DFT results

| crystal | method | r(Si···I) of the scissile bond in the transition structure [angstrom] | magnitude of the imaginary frequency at the transition state in the rigid-slab approximation [cm^-1] | transition-state net Bader charge of the adsorbate [e] | ΔE_ZPE‡ for the forward reaction [eV] |
|---|---|---|---|---|---|
| SiCl₂I(ads) → SiCl₂(ads) + I(ads) on NiSi(111) with mixed Ni/Si termination | rev-vdW-DF2 | 3.33 | 73 | -0.24 | -0.01 |
| decomposition of adsorbed SiI₂OC(CH₃)(CHC(CH₃)(O)) to adsorbed SiIOC(CH₃)(CHC(CH₃)(O)) and adsorbed I on the Ru/Si-terminated (110) face of RuSi in the CsCl structure | rev-vdW-DF2 | 3.56 | 37 | -0.90 | -0.01 |